Calculated properties

According to r2SCAN+rVV10 with HSE06 band edges, Au in an interstitial position (Auᵢ) in monoclinic As₂Se₃ in C2/m, no. 12 (remark: a lower state may be missing; unreliable, as a larger cell changes the relaxation energy greatly; this method missed its lab check on levels) has a reorganisation energy λ for electron capture by a centre of charge 0 of 0.42 eV.

According to r2SCAN on HSE06 geometries, the H-N pair (Hᵢ–N(P)) in InP (charge 0, spin 1/2, about C3v symmetry, nucleus: P with 4 In at 2.55 Å, 2.55 Å from the atom with the most spin, mean of 3 alike) (remark: the isotropic part lacks core polarization) has an isotropic ³¹P hyperfine coupling constant of 120 MHz and a ³¹P dipolar HFC A_dip (A∥ = A_iso + 2A_dip) of 17.8 MHz.

According to DFT (r2SCAN), an Co atom inserted into amorphous GeSe (in charge state 0, mean value across supercells) (remark: a learned potential made the glass) has a QTAIM charge of Co at the start of migration of 0.27 e, an initial-state total magnetic moment for migration of 1 μ_B, a NN distance of Co (initial state, IS, of the migration path) of 2.29 Å and a distortion energy of the amorphous matrix in the initial state of migration of 1.25 eV.

At the HISS level, the H-Nb pair (Hᵢ–Nb(Hf)) in monoclinic HfO₂ (total spin moment of 0 μB in the +2 charge state and 1 μB in the +1 charge state, with a metastable structure in the +1 charge state) (remark: the pair isn't bound at some charges; such values missed their lab check) shows a Franck–Condon shift d_FC in charge state +2, from the geometry of charge state +1 of 1.00 eV, a dimensionless Huang–Rhys coupling constant S for the defect relaxing in charge state +2 from its charge +1 geometry of 15, an energy of the effective phonon mode at charge +2, 1D configuration coordinate for the +2/+1 transition of 60 meV, a Franck–Condon shift d_FC in charge state +1, from the geometry of charge state +2 of 1.01 eV, a dimensionless Huang–Rhys coupling constant S for the defect relaxing in charge state +1 from its charge +2 geometry of 16 and an energy of the effective phonon mode at charge +1, 1D configuration coordinate for the +2/+1 transition of 59 meV.

According to DFT (PBEsol), random substitution of copper by manganese in cubic Cu in Fm-3m, no. 225 (2.9 for every 100 sites of the host lattice, starting from ferromagnetic order) (remark: from only two cells) has a mean absolute local magnetic moment of 0.11 μ_B and a maximum absolute atomic magnetic moment of 3.46 μ_B.

At the DFT (PBEsol) level, B1 MgO in which 2 Mg atoms are replaced by Ga and 2 more by Li, in 16 formula units (lowest-energy configuration in the search, zero-stress geometry, symmetry P4/mmm) (remark: not checked against measurements) shows a minimum Γ-point optical phonon wavenumber (32-atom cell, without LO/TO splitting) of 168 cm^-1 and a highest optic-mode wavenumber at the Brillouin-zone centre (cell of 32 atoms, LO–TO splitting omitted) of 594 cm^-1.

At the RPBE//rev-vdW-DF2 level, CH₃NH* dissociation to CH₃N* + H* on the RuAl(110) surface exposing both Al and Ru (remark: not checked against measurements) shows a ΔE_rxn (species adsorbed separately) of -0.57 eV.

According to rev-vdW-DF2, splitting of chemisorbed CHNH₂ into adsorbed CHNH and a hydrogen adatom on Si-terminated Mo₅Si₃(110) (remark: this method missed its lab check) has an intrinsic activation energy of the surface step, from the adsorbed reactant of 1.23 eV.

According to PBEsol on HSE06 geometries, Ga on Si's site next to Ga on Si's site in 4H-SiC in P63mc (4H polytype, charge -1, spin 1/2, on the hexagonal site of Si and the hexagonal site of Si, about Cs symmetry, nucleus: Si with 4 C at 1.83 to 1.89 Å, 1.83 Å from the atom with the most spin) (remark: the isotropic part lacks core polarization) has an isotropic ²⁹Si hyperfine parameter A_iso of 10.9 MHz and a ²⁹Si anisotropic hyperfine parameter b (with A∥ = a + 2b) of -0.01 MHz.

According to RPBE + transition-state theory with a kT/h prefactor, a Si dangling bond (Si_2O≡Si•) near the interface of the HfO₂/SiO₂ stack with Si(001) (model 2) (0.5 Å into the Si from interface 1, the upper (001) face of Si against SiO2, total charge 0, reaction: Si• + HF → Si-F + H) (remark: one path at one site in one model; the released atom ends up bonded, not free; the reactants have a lower arrangement; not checked against measurements) has a log10(k_forward [s⁻¹]), ZPE included, at 125 °C of 2.6 and a log10(k_forward [s⁻¹]), ZPE included, at 400 °C of 7.1.

At the RPBE level, vacancy-assisted diffusion of substitutional vanadium on Ta sites in cubic Ta in Im-3m, no. 229 (path: the lowest for long-range travel) shows an activation barrier for hopping of 0.90 eV.

At the r2SCAN on HSE06 geometries level, the K-C pair (Kᵢ–C(O)) in α-quartz SiO₂ (charge +1, spin 1, about C1 symmetry, nucleus: Si with 3 O at 1.59 to 1.63 Å and 1 C at 1.82 Å, 1.82 Å from the atom with the most spin) (remark: the isotropic part lacks core polarization) shows an isotropic ²⁹Si hyperfine parameter A_iso of 36.4 MHz and a ²⁹Si anisotropic hyperfine parameter b (with A∥ = a + 2b) of 1.75 MHz.

At the binary-encounter-Bethe (BEB) theory on Hartree-Fock orbitals with an ωB97M-V threshold level, gaseous CrOF4 (name: tetrafluorooxochromium) (remark: not checked against measurements; its ionization threshold is unsure) shows a Maxwellian-averaged ionization rate coefficient at an electron temperature of 2 eV of 7.3e-18 m³/s, a Maxwellian-averaged ionization rate coefficient at an electron temperature of 3 eV of 1.6e-16 m³/s, a Maxwellian-averaged ionization rate coefficient at an electron temperature of 5 eV of 2.4e-15 m³/s and a Maxwellian-averaged ionization rate coefficient at an electron temperature of 10 eV of 2.4e-14 m³/s.

At the RPBE-D3(0) on r2SCAN+rVV10 geometries level, one Cl atom on free-standing monolayer h-BN with a tetravacancy centred on a missing N (the N and its three neighbours) whose 6 edge atoms are O (at the saddle point for passage through the sheet) shows a total m_spin of 1 μ_B.

At the ωB97M-V/C-PCM//B3LYP-D4 level, the aqueous cleavage of the Hf-O bond of Hf(OH)3-OAl(OH)2(H2O) (a cluster model of doped or mixed HfO2) by HCl (3 further explicit waters, etchant at 1 mol/L, its parts already together, direct path with no adduct) (remark: this method missed its lab check; the metal has fewer neighbors than in many solids, so may react far more easily than its film; the metal may hold too few waters; ωB97M-V's barriers on metals are below measured ones; forms with a further bridge, which can be much lower, were left out) shows a Gibbs free energy barrier at 25 °C (largest rise from the reactants or any preceding minimum, including off-path minima) of 47.4 kJ mol⁻¹ and a log10 of the per-bond transition state theory rate in s⁻¹ at 25 °C with 1 M preformed etchant complex of 4.5.

At the r2SCAN ΔSCF on r2SCAN+rVV10 geometries level, a surface N atom (bonded to 4 Ta, and to Si of the adsorbate; 0.3 Å above the adsorbate-free surface's top heavy atom) beside reacted SiH3Cl (split into SiH2 (on N and Ta), H (on Ta) and Cl (on Ta)) on clean cubic TaN(100) in a distorted geometry (at a coverage of 0.65/nm²) (remark: its lab check passed, but had no case like this; the thin slab distorts; the surface is metastable, as it has a lower form; the slab is probably too thin, so it may be 0.4 eV off; other products may be lower) shows a BE(N 1s) relative to the Fermi edge with single-line experimental calibration of 397.82 eV, a N 1s chemical shift referenced to the substrate's own N 1s line of -0.61 eV, an initial-state contribution to the N 1s core-level shift relative to the substrate peak of -0.85 eV and a final-state component of the N 1s CLS (referenced to the substrate line) of 0.24 eV.

At the RPBE level, Mn diffusion in bulk Ru (remark: the same calculation in r2SCAN missed its lab check) shows a sum of migration energy and any defect formation energy of 4.64 eV.

At the DFT (PBEsol) level, wurtzite Al₀.₇₅Sc₀.₂₅N in which Hf replaces 4.17% of the cations and C replaces 4.17% of the anions (zero external stress, single Al₃₄Sc₁₂Hf₂C₂N₄₆ SQS cell, lowest-lying free (unconstrained) switching path found, 48-f.u. cell) (remark: not checked against measurements) shows a polarization reversal barrier of 57.7 meV per formula unit.

At the r2SCAN on r2SCAN+rVV10 geometries level, Gd in place of Hf at the 180° domain wall on (110) in polar orthorhombic (Pca21) HfO2 (with the tetragonal pattern reversed and the polar layers in register, charge -1, defect at (0, 0, 0) of the non-polar parent's cell, one defect per 73 Å² of wall) (remark: not checked against measurements; uncorrected for its images' field, which can attract the wall) shows a defect binding energy at the domain wall, where positive values favour binding of 0.058 eV and a magnitude of the defect energy difference between the two domains of 0.002 eV.

According to PBEsol on r2SCAN geometries, a Ta substitutional on Si (TaSi) in orthorhombic IrSi in Pnma, no. 62 (remark: not checked against measurements) has a Ta impurity formation energy, referenced to bulk Ta and bulk Si of 1.51 eV.

According to DD-PBE0 on HSE06 geometries, Os on Ti's site in rutile TiO2 in P42/mnm (charge +1, spin 3/2, about D2h symmetry, nucleus: Ti with 6 O at 1.91 to 2.01 Å, 3.6 Å from the atom with the most spin, mean of 4 alike) (remark: hardly checked against measurements for such a metal) has an isotropic HFCC of titanium-47 of -0.24 MHz and an axial component of the ⁴⁷Ti hyperfine tensor, (A∥ − a_iso)/2 of -0.20 MHz.

At the r2SCAN+rVV10 level, a Cl atom (in Cl4Hf; bonded to Hf; Cl-Hf 2.37 Å) of reacted HfCl4 (turned into Cl4H2HfS (with H2S from the slab, on S and Zn)) on zinc-blende ZnS(110), with one H2S for each top Zn, a third of them split into SH and H (coverage 0.82 per nm²) (remark: the surface is metastable, as it has a lower form; other products may be lower) shows a z − z(top heavy atom of the adsorbate-free surface) of 1.5 Å.

According to r2SCAN+rVV10, a bilayer of MoSiGeN4 (N-Si-N-Mo-N-Ge-N from the bottom) with its upper layer shifted 7/12 of the cell's long diagonal from AbBcBbA AbBcBbA stacking (sites lettered from the bottom, anions in capitals, AbBcBbA BcCaCcB is at 1/3) (remark: not checked against measurements) has an energy vs. the AbBcBbA BcCaCcB stacking of 4.17 meV per unit cell, an interlayer spacing d (between the facing atomic planes) of 2.950 Å and a potential step (top vacuum minus bottom vacuum) of -1152.7 mV.

At the harmonic transition-state theory on r2SCAN+rVV10//rev-vdW-DF2 level, AlCl₂I* → AlClI* + Cl*, Al/Cu-terminated η2-CuAl(001), axes b < c < a (remark: the same calculation in rev-vdW-DF2 missed its lab check on barriers; the saddle is mainly another motion than the bond's breaking) shows a log10 of the rate constant of the forward reaction in s⁻¹ at 200 °C of 6.8, a log10 of the rate constant of the forward reaction in s⁻¹ at 300 °C of 7.9, a log10 of the rate constant of the forward reaction in s⁻¹ at 400 °C of 8.8, a common logarithm of the rate constant of the back reaction in s⁻¹ per site, at 300 °C and unit coverages of 8.5 and a log10 of the probability of reaction per surface impingement from the gas at 300 °C of 0.0.